With DFT-r2SCAN, we obtain for Co diffusion along the symmetric tilt grain boundary of hcp Ru with boundary plane (20$\bar{2}$1) and tilt axis [1$\bar{2}$10] (remark: this method missed its lab check) a segregation energy from its most stable site in bulk Ru (negative if bound) of -0.33 eV.

With RPBE, we obtain for Ta diffusion along the coincidence interface of Ru(0001) with Si-terminated 3C-SiC(111) (matched at 4:3 surface cells, rotated by 30°, SiC strained by 1.4% and 1.4%) (remark: the same calculation in r2SCAN missed its lab check; an idealized interface) a segregation energy from its most stable site in bulk Ru (negative if bound) of -0.83 eV.

With DFT-PBEsol, we obtain for Cu diffusion along the coincidence interface of Ru(0001) with Ta-terminated WC-type TaN(0001) (matched at 16:13 surface cells, rotated by 13.9°, TaN strained by 2.2% and 2.2%) (remark: the same calculation in r2SCAN missed its lab check; an idealized interface; metastable, as the host can rebuild around the defect) a segregation energy from its most stable site in bulk Ru (negative if bound) of -0.75 eV.

With RPBE, we obtain for N diffusion along the coincidence interface of Ru(0001) with Ti(0001) (matched at 16:13 surface cells, rotated by 13.9°, Ti strained by 2.2% and 2.2%) (remark: the same calculation in r2SCAN missed its lab check; an idealized interface; the defect probably lies lower away from the interface) a segregation energy from its most stable site in bulk Ru (negative if bound) of -3.58 eV.

With DFT-PBEsol, we obtain for S diffusion along the coincidence interface of Ru(0001) with Ti-terminated TiN(111) (matched at 16:13 surface cells, rotated by 13.9°, TiN strained by 0.3% and 0.3%) (remark: the same calculation in r2SCAN missed its lab check; an idealized interface) a segregation energy from its most stable site in bulk Ru (negative if bound) of -1.88 eV.